Simulation summary

[r2SCAN+SOC] Sc3Pd4Ag [R-3m, rhombohedral], tungsten dopant on a scandium site (8-fold site), 1-in-12 replacement: density of states N(E) averaged over approximately E_F ± 0.4 eV = 0.586 states/eV per atom